Simulation summary

Task: estimate the rVV10 result for CaTlSCl (R3m).
Answer: elastic modulus C$_{13}$ 18.39 GPa, elastic modulus C$_{33}$ 41.19 GPa, elastic modulus C$_{44}$ 11.15 GPa and ν$_{H}$ 0.297